DFT results

DFT-PBEsol gives SrV2O6 in C2/m, No. 12 a formation energy from the elements of -2.65 eV atom⁻¹.

PET-OMAD-S (machine-learned potential) predicts that a (010) slab of TiMo3 in Cmmm, No. 65 (9.0 Å thick) has a surface energy σ of 2.64 J/m^2.

r2SCAN+D3(BJ)-ATM+SOC gives a (10-10) slab of KSrBi in P6_3/mmc, No. 194 (5.1 Å thick) (remark: doubtful: it includes the strain energy of another functional's geometry) a surface energy σ of 0.84 J/m^2.

HSE06+D3(BJ) gives a sheet of TaSn4S5Se5 in Cm (2 layers) a density of states N(E) averaged over approximately E_F ± 0.2 eV of 0.091 states/eV per atom.

DFT-PBEsol predicts that CsRb2Au3As2 in C2/m, No. 12 has a length of lattice vector a of 10.91 Å, a lattice parameter b of 6.320 Å, a c-axis lattice parameter of 7.826 Å, a density ρ of 7.253 g/cm3, a mean nearest-neighbour (NN) spacing of 2.915 Å and a mean interatomic distance between arsenic and its 3 nearest neighbouring atoms of 2.506 Å.

DFT (LDA) predicts that a neutral Sr-on-Ta antisite in Ba3SrTa2O9 in P63/m (30-atom cell) (remark: doubtful: the cell, or its vacuum, may be too small for this result) has a theoretical maximum gap around the Fermi energy of 2.849 eV and a theoretical HOMO-LUMO gap of 0.342 eV.

r2SCAN+SOC predicts that neutral Cu on the Ag site (next to 8 Ag and 4 Cu) in Ag4Cu in I4/mmm, No. 139 (25-atom simulation cell) has a density of states N(E) averaged over approximately E_F ± 0.4 eV of 0.255 states/eV per atom.

HSE06+D3 predicts that a two-dimensional structure of SbSe2 in C2/m, No. 12 (number of layers: 1) has a theoretical band gap E_g of 1.69 eV.

r2SCAN+rVV10+SOC gives AgSbSe in Pnma, No. 62 (remark: doubtful: the gap is so narrow that the bands may be crossed or inverted) a theoretical band gap E_g of 0.07 eV.

DFT-PBEsol predicts that Al5Si in P31m, No. 157 has a density of states N(E) averaged over approximately E_F ± 0.4 eV of 0.439 states/eV per atom.

DSH gives lithium niobite (LiNbO2) a theoretical maximum gap around the Fermi energy of 2.598 eV and a theoretical HOMO-LUMO gap of 2.598 eV.

HISS gives the (110) surface of V8Ir in I4/mmm (12.6 Å film) a theoretical band gap E_g of 0.00 eV.